TaMoN [R3m] by PBEsol → compression modulus 302 GPa
NbMo4 [I4/m] by PBEsol → compression modulus 261 GPa
Ca6SeS5 [C2/m] by r2SCAN → compression modulus 60 GPa
Mg2Ag3PdZn2 [Fmmm] by PET-OMat-S (machine-learned potential) → compression modulus 82 GPa
MoCu4Ni3 [Pmm2] by PBEsol → compression modulus 199 GPa
BaP3 [C2/m] by PET-OMat-S (machine-learned potential) → compression modulus 37 GPa
AcZn2VN4 [I-42m] by SevenNet-0 (machine-learned potential) → compression modulus 121 GPa
BaAu2Sn [P6_3/mmc] by PET-OMat-S (machine-learned potential) → compression modulus 42 GPa
Ba2Sr4N3H3 [C2/m] by PET-OMAD-S (machine-learned potential) → compression modulus 31 GPa
Ta10Nb3 [P-1] by PET-OMat-S (machine-learned potential) → compression modulus 183 GPa
Hf6CN5 [Cmmm] by PET-MAD-S 1.6 (machine-learned potential) → compression modulus 238 GPa
Ti8AlSb2 [C2/m] by PET-MAD-S 1.6 (machine-learned potential) → compression modulus 94 GPa